GGA-PBEsol gives ScKS₂O₈ (space group C2/m, #12) a strong optical absorption onset E_onset at 10 μm⁻¹ of 4.827 eV, an optical reflectivity at a wavelength of 589 nm of 7.003 %, a real refractive index (589 nm) of 1.720, an extinction coefficient k at 589 nm of 0.000, a real refractive index (193 nm) of 1.982 and an extinction coefficient k at 193 nm of 0.204. As measured, ScKS2O8 (phase not stated) has a refractive index of 1.528 (single crystal, at 589 nm, in the basal plane, crystals regarded as uniaxial positive).

GGA-PBEsol predicts that IrHgSe₄ (space group P2/m, #10) (remark: without LO-TO splitting) has a maximum zone-center phonon frequency (no LO-TO splitting) of 242 cm^-1.

GW (G0W0@r²SCAN) predicts that ZnSc₂SnO₆ (space group R3, #146) has a theoretical smallest valence-to-conduction band gap at the same k-point of 5.039 eV.

DFT-LDA gives TaCoSi (space group R3̄m, #166) an atomic volume of 14.6 Å³ per atom.

r²SCAN predicts that Sc₂Ni₂Zn (space group Immm, #71) (under biaxial strain of -2.25% in the (010) plane) has a lattice constant a of 3.987 angstrom, a b-axis lattice constant of 5.254 angstrom, a c-axis length of 7.305 angstrom, a calculated density of 5.918 g/cm^3, a ⟨dNN⟩ of 2.475 angstrom and a shortest Zn nearest-neighbour distance of 2.463 angstrom.

r²SCAN gives Pt₂PdMn₃ (space group P3m1, #156) (remark: not the ground state) a calculated density of 12.01 g/cm^3, a ⟨dNN⟩ of 2.663 angstrom, a lattice constant a of 2.836 angstrom, a c-axis length of 13.13 angstrom and an average Mn-site bond length (12 nearest neighbors) of 2.779 angstrom.

PET-OMat-S (machine-learned potential) predicts that MnCo4Pd (space group P3m1) has a G_VRH of 87.02 GPa, a Young's modulus (Voigt–Reuss–Hill average) of 227.4 GPa, a C11 of 328.5 GPa, a C12 of 146.4 GPa, a C13 of 117.8 GPa and a C33 of 343.1 GPa.

r²SCAN predicts that Nb₅P (space group Cmmm, #65) has a N(E) within ~0.2 eV of EF of 0.652 states/eV per atom.

DFT-LDA predicts that In₅NSb₄ (space group R3m, #160) has a theoretical bandgap of 0.00 eV.

GGA-PBEsol gives tetramanganese nitride (Mn₄N) (space group Pm3̄m, #221) (+3% equibiaxial strain in (110), other strain components zero) (remark: doubtful: the run may have ended in a false, metastable or unconverged electronic or spin state) a net magnetization of 0.24 μB per atom. In experiments on unstrained Mn4N (Pm-3m), the saturation moment per atom is 0.2 μB.

mBEEF predicts that NdAgIn₃ (space group I4mm, #107) (remark: doubtful: it includes the strain energy of another functional's geometry) has a formation energy from the elements of -0.45 eV per atom.

optPBE-vdW predicts that Cu₆Hf₂TaAs₆ (space group P3̄1m, #162) (+3% equibiaxial strain in (112̄0), other strain components zero) has a N(E) within ~0.4 eV of EF of 0.413 states/eV per atom, a strain-induced change in total energy of 21.57 meV/atom and an average in-plane normal stress (+ tensile, − compressive) of 6.309 GPa.

GGA-PBEsol gives PtCoAl (space group P6₃/mmc, #194) an atomic volume of 12.8 Å³ per atom.

rev-vdW-DF2 predicts that GaBN2 (space group Aem2) (at 1 GPa) (remark: doubtful) has a harmonic average of the effective mass of holes over crystal directions of 1.178 m0.

GLLB-SC predicts that carbon tetraiodide (CI₄) (space group Fdd2, #43) has a conduction-band effective mass of 0.56 m0.

MS2 gives LiVIrAl (space group F4̄3m, #216) (in the LiTaIrAl lattice) a theoretical smallest valence-to-conduction band gap at the same k-point of 0.676 eV.